Simulation summary

WRhPtNi (space group I-4m2, No. 119) was studied in PET-OMat-S (machine-learned potential), where its lowest optical phonon at the zone centre (negative if imaginary) equals 123.0 cm⁻¹. Sn3PbSi2 (space group Imm2) (+1.2% biaxial strain in the (100) plane) was studied in PET-OMat-S (machine-learned potential), where its lowest optical phonon at the zone centre (negative if imaginary) equals 33.83 cm⁻¹. Within r²SCAN, InGa3NP2As (space group Pmm2, No. 25) is found to have a lowest optical phonon at the zone centre (negative if imaginary) of 79.06 cm⁻¹. PbGe4C (space group P3m1, No. 156) was studied in HSE06, where its lowest optical phonon at the zone centre (negative if imaginary) equals 30.41 cm⁻¹. Within MACE-MPA-0 (machine-learned potential), SrCaLa2Cu (space group P4/mmm, No. 123) is found to have a lowest optical phonon at the zone centre (negative if imaginary) of 27.10 cm⁻¹. HfZr2WN4 (space group Pmm2, No. 25) was studied in SevenNet-0 (machine-learned potential), where its lowest optical phonon at the zone centre (negative if imaginary) equals 78.34 cm⁻¹. silver aluminum oxide (AgAlO2) (space group P3m1, No. 156) was studied in GGA-PBEsol, where its lowest optical phonon at the zone centre (negative if imaginary) equals -48.26 cm⁻¹, its mean electronic relative permittivity equals 5.726, its long-wavelength refractive index (mean over directions) equals 2.393 and its birefringence (extraordinary less ordinary index) equals 0.122. TiSnPt2Se8 (space group P2/m, No. 10) was studied in r²SCAN+rVV10, where its lowest optical phonon at the zone centre (negative if imaginary) equals -121.8 cm⁻¹. Within r²SCAN+D3(BJ), NaLi2BrI2 (space group I4/mmm, No. 139) (at a pressure of 3 GPa) is found to have a lowest optical phonon at the zone centre (negative if imaginary) of 51.05 cm⁻¹, a mean electronic relative permittivity of 3.691, a long-wavelength refractive index (mean over directions) of 1.921 and a birefringence (extraordinary less ordinary index) of -0.023. Within r²SCAN+rVV10, ZrV2S4Se2 (space group P-3m1) (-1.5% biaxial strain in the (0001) plane) is found to have a lowest optical phonon at the zone centre (negative if imaginary) of 27.73 cm⁻¹. Within SevenNet-l3i5 (machine-learned potential), D03 Fe3Ga (+2.25% shear deformation between [001] and [110]) is found to have a lowest optical phonon at the zone centre (negative if imaginary) of 144.7 cm⁻¹. AgSnBi (space group F-43m, No. 216) was studied in GGA-PBEsol, where its lowest optical phonon at the zone centre (negative if imaginary) equals 71.07 cm⁻¹. ordered Cd0.25Zn0.75S0.75Se0.25 (space group R3m, No. 160) (+3% shear deformation between [0001] and [11-20]) was studied in HSE06, where its lowest optical phonon at the zone centre (negative if imaginary) equals 42.99 cm⁻¹. Cd4ZnSTe4 (space group R3m) (-1.5% biaxial strain in the (11-20) plane) was studied in PET-MAD-S 1.6 (machine-learned potential), where its lowest optical phonon at the zone centre (negative if imaginary) equals 18.74 cm⁻¹. Hg2Mg2Se3Te (space group P-4m2) (+1.6% biaxial strain in the (100) plane, other dimensions held) was studied in GGA-PBEsol (remark: doubtful: differences from other cells or methods may come from unequal k-meshes, smearings or other settings), where its lowest optical phonon at the zone centre (negative if imaginary) equals 20.00 cm⁻¹. ScNbO4 (space group Cmc21) was studied in HSE06, where its lowest optical phonon at the zone centre (negative if imaginary) equals 56.73 cm⁻¹.